Relaxed structures from a DFT study of Ge on Al's site at the Sb core of the 90° Shockley partial in AlSb (F-43m)

They can include metastable forms and reference structures, such as a clean host or a free molecule. Learned potentials proposed many of the starting structures, and made any amorphous part.

The defect in the dipole's cell (Al287GeSb288, charge -3), relaxed in r2SCAN:
576
Lattice="21.3824 -21.4636 0.0156 23.9224 21.4636 -0.0279 0 0 17.4789" pbc="T T T"
Al 24.74 -17.432 0.011
Al 22.084 -10.292 0.003
Sb 22.132 -7.612 0.007
Al 9.378 -6.677 0.007
Al 24.66 -6.701 0.005
Al 32.143 -6.742 0.002
Sb 32.209 -4.084 0.004
Sb 39.484 -4.123 0.011
Sb 9.286 -3.995 0.013
Sb 24.792 -4.025 0.012
Al 34.726 -3.261 0.011
Al 4.185 -3.12 0.005
Al 19.804 -3.14 0.006
Al 27.324 -3.109 0.01
Sb 35.102 -0.624 0.026
Sb 20.176 -0.479 0.007
Sb 27.627 -0.44 0.021
Ge 39.071 0.296 0.031
Al 22.712 0.444 0.013
Al 1.255 0.455 0.022
Al 30.169 0.462 0.016
Sb 23.023 3.114 0.004
Sb 30.611 3.124 0.007
Al 25.562 4.024 0.012
Al 33.217 3.964 -0.004
Al 18.126 4.071 0
Sb 18.203 6.724 -0.006
Sb 25.686 6.705 -0.001
Sb 33.287 6.665 -0.008
Al 20.704 7.61 -0.008
Al 28.223 7.597 0.005
Sb 20.729 10.276 -0.012
Sb 28.264 10.282 -0.008
Al 23.233 11.182 -0.015
Al 30.798 11.175 -0.006
Sb 30.775 13.862 -0.018
Al 18.189 14.681 -0.012
Al 25.704 14.758 -0.022
Al 20.548 18.292 -0.023
Sb 3.803 -0.452 0.09
Al 8.668 0.433 0.058
Al 15.094 0.669 0.321
Al 12.731 0.662 1.404
Sb 13.329 -3.903 2.015
Al 13.266 -6.612 2.109
Al 33.885 0.382 2.147
Sb 11.934 3.172 2.054
Al 7.064 4.085 2.138
Al 14.38 4.151 2.145
Sb 37.13 6.555 2.15
Al 9.474 7.65 2.115
Sb 18.472 -18.332 2.189
Al 20.985 -17.429 2.192
Sb 20.864 -14.754 2.187
Sb 28.365 -14.716 2.166
Al 15.735 -13.921 2.185
Al 23.378 -13.856 2.187
Sb 15.746 -11.21 2.178
Sb 23.348 -11.18 2.185
Sb 30.83 -11.163 2.161
Al 10.697 -10.256 2.193
Al 18.286 -10.297 2.19
Al 25.859 -10.264 2.187
Al 33.345 -10.325 2.175
Sb 33.337 -7.681 2.184
Sb 18.338 -7.605 2.199
Sb 25.9 -7.594 2.188
Sb 10.714 -7.536 2.187
Al 35.858 -6.893 2.181
Al 20.885 -6.712 2.195
Al 28.417 -6.693 2.181
Sb 35.84 -4.275 2.19
Sb 5.503 -3.994 2.198
Sb 21.025 -4.032 2.207
Sb 28.532 -4.023 2.189
Al 38.248 -3.216 2.191
Al 15.975 -3.079 2.159
Al 23.576 -3.118 2.204
Al 31.058 -3.137 2.191
Al 8.029 -3.042 2.236
Sb 37.693 -0.588 2.197
Sb 31.341 -0.469 2.201
Sb 23.899 -0.45 2.226
Al 19.043 0.428 2.221
Al 26.463 0.461 2.235
Al 42.823 0.473 2.175
Sb 34.501 3.021 2.17
Sb 4.606 3.119 2.179
Sb 19.293 3.102 2.185
Sb 26.812 3.13 2.2
Al 37.154 3.808 2.162
Al 21.803 4.017 2.192
Al 29.39 4.004 2.22
Sb 21.925 6.693 2.179
Sb 29.489 6.697 2.192
Sb 14.448 6.792 2.175
Al 16.966 7.598 2.178
Al 24.44 7.607 2.182
Al 32.048 7.563 2.2
Sb 16.979 10.25 2.179
Sb 24.485 10.287 2.173
Sb 32.086 10.273 2.179
Al 19.475 11.151 2.175
Al 27.005 11.194 2.174
Sb 19.442 13.814 2.174
Sb 26.985 13.876 2.168
Al 21.928 14.735 2.164
Al 29.51 14.786 2.17
Sb 21.822 17.408 2.159
Al 24.304 18.325 2.155
Sb 23.961 20.998 2.159
Sb 16.547 -0.458 2.254
Al 5.117 0.464 2.25
Sb 7.717 -0.367 2.409
Sb 12.771 -0.41 3.934
Sb 35.071 -0.716 4.195
Sb 14.51 -7.537 4.331
Al 12.17 -3.009 4.259
Sb 41.638 -0.467 4.337
Al 39.09 0.417 4.256
Sb 15.545 3.107 4.31
Sb 38.567 3.072 4.341
Al 41.082 4.018 4.341
Al 10.734 4.128 4.263
Sb 10.72 6.784 4.287
Al 35.869 7.522 4.344
Sb 23.187 13.842 4.349
Sb 30.842 13.932 4.349
Al 25.691 14.749 4.349
Sb 25.578 17.423 4.344
Al 20.564 18.322 4.34
Sb 22.25 -18.334 4.379
Al 24.75 -17.428 4.38
Sb 17.065 -14.765 4.367
Sb 24.632 -14.754 4.372
Al 19.591 -13.866 4.373
Al 27.131 -13.845 4.366
Sb 11.962 -11.216 4.368
Sb 19.57 -11.185 4.37
Sb 27.094 -11.176 4.367
Al 14.484 -10.253 4.353
Al 22.097 -10.286 4.371
Al 29.599 -10.28 4.353
Sb 22.149 -7.609 4.372
Sb 29.615 -7.623 4.366
Al 32.126 -6.764 4.368
Al 17.074 -6.673 4.38
Al 24.673 -6.691 4.374
Al 9.459 -6.553 4.378
Sb 32.152 -4.117 4.392
Sb 39.493 -4.095 4.374
Sb 17.173 -3.983 4.394
Sb 24.818 -4.019 4.377
Sb 9.49 -3.818 4.386
Al 34.658 -3.31 4.354
Al 4.157 -3.128 4.372
Al 19.766 -3.122 4.387
Al 27.352 -3.102 4.387
Sb 3.791 -0.457 4.372
Sb 27.727 -0.444 4.401
Al 15.271 0.419 4.412
Al 22.683 0.448 4.422
Al 1.262 0.462 4.359
Sb 23.029 3.117 4.378
Sb 30.666 3.074 4.398
Sb 8.239 3.261 4.356
Al 33.288 3.884 4.405
Al 18.052 3.992 4.359
Al 25.568 4.033 4.38
Sb 33.32 6.609 4.383
Sb 18.171 6.664 4.358
Sb 25.696 6.717 4.366
Al 20.676 7.573 4.362
Al 28.233 7.621 4.367
Al 13.215 7.654 4.356
Sb 20.716 10.244 4.355
Sb 13.211 10.3 4.357
Sb 28.289 10.313 4.357
Al 15.734 11.119 4.364
Al 23.218 11.166 4.356
Al 30.828 11.225 4.354
Sb 15.718 13.763 4.368
Al 18.191 14.705 4.356
Sb 20.131 -0.459 4.467
Al 30.328 0.385 4.519
Al 8.829 0.671 4.693
Al 11.188 0.657 5.782
Sb 11.908 3.173 6.431
Sb 15.765 -11.176 6.536
Sb 30.838 -11.165 6.534
Al 25.858 -10.264 6.55
Sb 18.354 -7.602 6.549
Al 13.261 -6.612 6.538
Sb 5.476 -4.025 6.548
Sb 13.317 -3.902 6.534
Al 38.248 -3.157 6.536
Sb 38.003 -0.478 6.482
Al 42.846 0.464 6.524
Al 37.242 3.944 6.543
Al 14.402 4.043 6.507
Sb 37.175 6.649 6.535
Sb 14.432 6.711 6.524
Sb 21.916 6.684 6.547
Sb 29.489 6.708 6.547
Al 9.482 7.64 6.489
Al 16.945 7.568 6.539
Al 24.433 7.599 6.546
Al 32.047 7.575 6.543
Sb 16.974 10.224 6.54
Sb 24.479 10.278 6.54
Sb 32.085 10.282 6.536
Al 19.471 11.135 6.536
Al 26.999 11.182 6.538
Sb 19.448 13.798 6.526
Sb 26.972 13.861 6.533
Al 21.93 14.74 6.533
Al 29.495 14.764 6.527
Sb 21.827 17.414 6.525
Al 24.311 18.335 6.532
Sb 24.012 21.015 6.538
Sb 18.459 -18.336 6.561
Al 20.975 -17.435 6.566
Sb 20.864 -14.756 6.562
Sb 28.363 -14.709 6.567
Al 15.775 -13.873 6.551
Al 23.379 -13.858 6.56
Sb 23.348 -11.18 6.558
Al 10.698 -10.259 6.552
Al 18.303 -10.285 6.553
Al 33.347 -10.297 6.555
Sb 33.344 -7.651 6.56
Sb 25.902 -7.593 6.558
Sb 10.712 -7.54 6.557
Al 35.858 -6.822 6.564
Al 20.898 -6.712 6.556
Al 28.42 -6.689 6.554
Sb 35.829 -4.182 6.568
Sb 21.039 -4.038 6.554
Sb 28.546 -4.025 6.569
Al 7.99 -3.066 6.553
Al 23.588 -3.122 6.56
Al 31.05 -3.055 6.572
Al 15.93 -3.048 6.601
Sb 23.944 -0.459 6.571
Sb 31.745 -0.497 6.596
Sb 7.386 -0.444 6.65
Al 35.384 0.35 6.61
Al 18.822 0.438 6.634
Al 4.898 0.453 6.603
Al 26.484 0.459 6.565
Sb 34.703 2.992 6.569
Sb 4.596 3.13 6.557
Sb 19.261 3.095 6.552
Sb 26.821 3.133 6.557
Al 21.783 4.004 6.553
Al 29.395 4.017 6.556
Al 7.065 4.094 6.567
Sb 16.21 -0.374 6.774
Sb 11.154 -0.435 8.293
Al 11.802 -3.036 8.62
Al 30.287 0.39 8.632
Al 10.746 4.112 8.629
Sb 17.062 -14.76 8.743
Sb 24.632 -14.755 8.748
Al 19.588 -13.861 8.747
Al 27.119 -13.81 8.74
Sb 11.956 -11.201 8.744
Sb 19.565 -11.178 8.744
Sb 27.093 -11.148 8.738
Al 14.493 -10.282 8.726
Al 22.093 -10.282 8.744
Al 29.606 -10.267 8.72
Sb 14.543 -7.584 8.701
Sb 22.139 -7.605 8.747
Sb 29.631 -7.606 8.736
Al 9.379 -6.679 8.746
Al 17.098 -6.704 8.737
Al 24.667 -6.696 8.744
Sb 32.19 -4.083 8.749
Sb 39.499 -4.128 8.688
Sb 17.233 -4.026 8.735
Al 4.185 -3.118 8.75
Al 19.804 -3.138 8.743
Al 27.334 -3.103 8.741
Sb 20.174 -0.477 8.74
Sb 41.685 -0.475 8.717
Sb 27.695 -0.444 8.744
Al 22.708 0.446 8.738
Al 39.166 0.42 8.661
Sb 8.303 3.125 8.72
Sb 23.021 3.116 8.737
Sb 30.655 3.078 8.72
Sb 38.569 3.066 8.735
Sb 15.629 3.257 8.728
Al 33.275 3.89 8.718
Al 25.562 4.026 8.733
Al 41.083 4.018 8.728
Al 18.123 4.071 8.737
Sb 33.314 6.616 8.71
Sb 18.201 6.725 8.729
Sb 25.685 6.707 8.732
Sb 10.711 6.766 8.672
Al 35.857 7.542 8.716
Al 13.216 7.621 8.707
Al 20.702 7.61 8.731
Al 28.222 7.601 8.729
Sb 13.21 10.273 8.714
Sb 20.729 10.275 8.726
Sb 28.264 10.286 8.725
Al 15.73 11.104 8.72
Al 23.232 11.184 8.724
Al 30.799 11.178 8.721
Sb 15.715 13.75 8.723
Sb 23.197 13.857 8.72
Sb 30.775 13.864 8.717
Al 18.195 14.679 8.703
Al 25.704 14.761 8.721
Sb 25.597 17.436 8.718
Al 20.563 18.31 8.709
Sb 22.239 -18.339 8.758
Al 24.736 -17.433 8.756
Al 32.144 -6.739 8.75
Sb 9.286 -3.996 8.753
Sb 24.801 -4.022 8.752
Al 34.716 -3.304 8.81
Sb 3.807 -0.45 8.843
Al 8.664 0.434 8.8
Al 1.259 0.456 8.791
Sb 35.182 -0.683 9.105
Al 15.091 0.668 9.059
Al 12.73 0.661 10.144
Sb 37.843 -0.665 10.69
Sb 13.329 -3.903 10.755
Sb 11.934 3.171 10.794
Sb 18.46 -18.342 10.94
Al 20.972 -17.433 10.942
Sb 20.861 -14.757 10.932
Sb 28.365 -14.716 10.907
Al 15.732 -13.914 10.926
Al 23.375 -13.857 10.93
Sb 15.745 -11.205 10.921
Sb 23.347 -11.181 10.927
Sb 30.829 -11.164 10.903
Al 10.697 -10.257 10.935
Al 18.285 -10.295 10.931
Al 25.858 -10.264 10.928
Al 33.345 -10.328 10.918
Sb 33.337 -7.684 10.929
Sb 18.337 -7.603 10.939
Sb 25.901 -7.594 10.929
Sb 10.714 -7.536 10.929
Al 35.859 -6.902 10.943
Al 20.884 -6.712 10.934
Al 28.418 -6.69 10.922
Al 13.266 -6.612 10.851
Sb 5.503 -3.995 10.94
Sb 21.023 -4.032 10.945
Sb 28.533 -4.02 10.928
Al 38.264 -3.295 10.88
Al 15.975 -3.079 10.899
Al 23.573 -3.118 10.935
Al 31.058 -3.129 10.944
Sb 31.345 -0.461 10.926
Sb 23.894 -0.45 10.946
Al 26.455 0.462 10.92
Al 42.791 0.454 10.933
Sb 4.608 3.119 10.921
Sb 19.293 3.103 10.921
Sb 26.81 3.131 10.917
Al 37.133 3.847 10.904
Al 21.802 4.018 10.926
Al 29.388 4.006 10.9
Al 7.065 4.085 10.879
Al 14.38 4.149 10.884
Sb 37.12 6.581 10.901
Sb 21.925 6.695 10.918
Sb 29.489 6.698 10.908
Sb 14.448 6.791 10.912
Al 9.474 7.649 10.857
Al 16.966 7.597 10.914
Al 24.44 7.607 10.917
Al 32.047 7.567 10.897
Sb 16.98 10.247 10.91
Sb 24.485 10.287 10.912
Sb 32.085 10.276 10.9
Al 19.474 11.153 10.91
Al 27.005 11.193 10.91
Sb 19.439 13.816 10.901
Sb 26.984 13.876 10.908
Al 21.925 14.737 10.904
Al 29.509 14.785 10.908
Sb 21.816 17.407 10.897
Al 24.297 18.327 10.9
Sb 23.942 20.999 10.926
Sb 35.836 -4.284 10.986
Al 8.029 -3.044 10.978
Sb 16.547 -0.457 10.992
Al 19.044 0.429 10.957
Al 5.117 0.463 11.001
Sb 34.489 3.029 10.951
Al 33.877 0.389 11.131
Sb 7.718 -0.368 11.152
Sb 12.775 -0.411 12.674
Al 12.172 -3.009 12.999
Sb 15.548 3.107 13.049
Al 10.735 4.124 13.003
Sb 10.719 6.779 13.027
Sb 22.254 -18.337 13.119
Al 24.752 -17.427 13.121
Sb 17.034 -14.8 13.108
Sb 24.633 -14.754 13.113
Al 19.566 -13.887 13.114
Al 27.132 -13.843 13.107
Sb 11.958 -11.219 13.117
Sb 19.557 -11.202 13.11
Sb 27.096 -11.173 13.108
Al 14.48 -10.257 13.098
Al 22.085 -10.296 13.111
Al 29.601 -10.274 13.094
Sb 22.14 -7.618 13.112
Sb 29.622 -7.613 13.107
Sb 14.508 -7.541 13.074
Al 32.136 -6.754 13.113
Al 17.072 -6.675 13.121
Al 24.664 -6.697 13.111
Al 9.46 -6.554 13.118
Sb 32.195 -4.1 13.125
Sb 39.489 -4.116 13.101
Sb 17.172 -3.985 13.134
Sb 24.804 -4.024 13.115
Sb 9.492 -3.819 13.126
Al 34.686 -3.215 13.139
Al 4.153 -3.132 13.114
Al 19.765 -3.122 13.125
Al 27.335 -3.108 13.114
Sb 3.782 -0.461 13.12
Sb 41.474 -0.483 13.05
Sb 27.645 -0.439 13.12
Al 38.83 0.336 13.059
Al 22.683 0.448 13.15
Al 1.25 0.456 13.112
Al 30.192 0.459 13.127
Sb 38.496 3.016 13.079
Sb 23.03 3.117 13.111
Sb 30.614 3.124 13.113
Sb 8.241 3.258 13.095
Al 18.055 3.991 13.098
Al 25.569 4.033 13.104
Al 33.217 3.974 13.124
Al 41.032 3.975 13.081
Sb 18.173 6.663 13.095
Sb 25.697 6.716 13.099
Sb 33.289 6.671 13.105
Al 35.856 7.519 13.097
Al 13.215 7.647 13.095
Al 20.677 7.577 13.102
Al 28.235 7.617 13.093
Sb 13.211 10.29 13.097
Sb 20.713 10.251 13.095
Sb 28.289 10.309 13.091
Al 15.737 11.094 13.103
Al 23.218 11.166 13.096
Al 30.828 11.222 13.084
Sb 15.723 13.73 13.111
Sb 23.183 13.841 13.09
Sb 30.843 13.929 13.084
Al 18.188 14.689 13.09
Al 25.689 14.746 13.09
Sb 25.572 17.421 13.086
Al 20.548 18.324 13.071
Sb 35.17 -0.623 13.174
Sb 20.132 -0.459 13.202
Al 15.276 0.419 13.151
Al 8.835 0.67 13.433
Al 11.192 0.656 14.52
Al 42.754 0.445 15.209
Sb 11.91 3.172 15.17
Al 14.404 4.041 15.247
Al 9.481 7.635 15.227
Sb 18.452 -18.35 15.282
Al 20.97 -17.444 15.297
Sb 20.854 -14.766 15.298
Sb 28.362 -14.711 15.306
Al 15.724 -13.931 15.29
Al 23.371 -13.863 15.299
Sb 15.742 -11.22 15.276
Sb 23.342 -11.185 15.297
Sb 30.835 -11.171 15.273
Al 10.696 -10.257 15.296
Al 18.282 -10.311 15.292
Al 25.853 -10.267 15.289
Al 33.344 -10.311 15.293
Sb 33.341 -7.667 15.298
Sb 18.342 -7.622 15.288
Sb 25.895 -7.595 15.296
Sb 10.712 -7.539 15.299
Al 35.857 -6.858 15.299
Al 20.886 -6.724 15.295
Al 28.412 -6.692 15.292
Al 13.262 -6.612 15.278
Sb 35.851 -4.232 15.298
Sb 5.478 -4.031 15.286
Sb 21.029 -4.047 15.294
Sb 28.525 -4.021 15.303
Sb 13.319 -3.902 15.274
Al 38.28 -3.217 15.302
Al 7.991 -3.069 15.291
Al 23.577 -3.128 15.299
Al 31.047 -3.128 15.303
Al 15.932 -3.047 15.342
Sb 23.921 -0.462 15.312
Sb 31.372 -0.466 15.324
Al 33.962 0.315 15.297
Al 4.905 0.452 15.339
Al 26.448 0.472 15.305
Sb 34.471 2.998 15.299
Sb 4.601 3.129 15.295
Sb 19.266 3.096 15.293
Sb 26.799 3.139 15.298
Al 37.113 3.79 15.272
Al 21.79 4.003 15.292
Al 29.362 4.033 15.297
Al 7.068 4.092 15.306
Sb 37.12 6.542 15.284
Sb 14.434 6.708 15.264
Sb 21.919 6.684 15.287
Sb 29.478 6.719 15.288
Al 16.949 7.559 15.28
Al 24.438 7.594 15.286
Al 32.029 7.601 15.287
Sb 16.979 10.213 15.281
Sb 24.481 10.274 15.28
Sb 32.077 10.299 15.278
Al 19.469 11.143 15.28
Al 27.002 11.175 15.278
Sb 19.438 13.809 15.277
Sb 26.973 13.855 15.271
Al 21.923 14.741 15.272
Al 29.496 14.756 15.266
Sb 21.811 17.418 15.261
Al 24.298 18.334 15.27
Sb 23.951 21.01 15.273
Sb 37.8 -0.595 15.365
Sb 7.391 -0.447 15.388
Al 18.829 0.438 15.375
Sb 16.216 -0.374 15.514
Sb 11.157 -0.435 17.032
Sb 14.542 -7.591 17.439
Al 11.803 -3.036 17.359
Sb 38.567 2.979 17.449
Al 41.08 3.98 17.449
Al 10.746 4.111 17.368
Sb 10.711 6.764 17.411
Al 13.217 7.617 17.447
Sb 22.243 -18.339 17.486
Sb 17.04 -14.794 17.476
Sb 24.632 -14.755 17.483
Al 19.572 -13.88 17.482
Al 27.119 -13.81 17.477
Sb 11.954 -11.213 17.482
Sb 19.554 -11.194 17.482
Sb 27.093 -11.148 17.476
Al 14.489 -10.29 17.463
Al 29.605 -10.267 17.457
Sb 29.629 -7.605 17.472
Al 17.096 -6.708 17.476
Sb 17.233 -4.029 17.475
Sb 41.651 -0.475 17.456
Sb 8.304 3.124 17.459
Sb 15.631 3.258 17.468
Al 35.85 7.526 17.457
Sb 13.211 10.268 17.454
Al 15.734 11.09 17.461
Sb 15.72 13.73 17.459
Sb 23.196 13.857 17.456
Sb 25.596 17.433 17.45
